When PdPt3Zn4 (P4/mmm) is calculated with PBEsol, the compression modulus is 194 GPa.

When tetragonal La2ZnO2 (#139) is calculated with r²SCAN, the compression modulus is 56 GPa.

We ran MACE-MPA-0 (machine-learned potential) on monoclinic KAuCdS2 (#13) (remark: doubtful: it relaxed to a cell whose proportions differ from the given one's by over 8%) and found that its compression modulus is 18 GPa.

When Y2PdAuAl4 (Amm2) is calculated with PET-OMat-S (machine-learned potential), the compression modulus is 93 GPa.

We ran PET-OMat-S (machine-learned potential) on rhombohedral InAl3NSb3 (#160) (remark: doubtful: the cell is unstable against strain in DFT) and found that its compression modulus is 55 GPa.

We ran PET-MAD-S 1.6 (machine-learned potential) on AuAlS2 (R-3m) and found that its compression modulus is 83 GPa.

We ran PBEsol on HfNiSi2 (Pmn21) and found that its compression modulus is 172 GPa.

When rhombohedral Ag2Zn3Al (#166) is calculated with PBEsol, the compression modulus is 99 GPa.

We ran PBEsol on triclinic K3ZnF6 (#2) and found that its compression modulus is 35 GPa.

We ran PET-MAD-S 1.6 (machine-learned potential) on rhombohedral GeSi9 (#160) and found that its compression modulus is 86 GPa.

We ran LDA on monoclinic Ag4PbSiS6 (#8) and found that its compression modulus is 61 GPa.

We ran MACE-MPA-0 (machine-learned potential) on hexagonal HfCoP (#187) and found that its compression modulus is 169 GPa.

When LiClF6 (R-3) is calculated with PET-MAD-S 1.6 (machine-learned potential) (remark: doubtful: it relaxed to a cell whose proportions differ from the given one's by over 8%), the compression modulus is 13 GPa.

When tetragonal Y6Pd2Li3Ag (#107) is calculated with PBEsol, the compression modulus is 52 GPa.

When orthorhombic Pd2CuAl (#65) is calculated with PBEsol, the compression modulus is 181 GPa.

When monoclinic BaNb2O6 (#12) is calculated with PBEsol, the compression modulus is 88 GPa.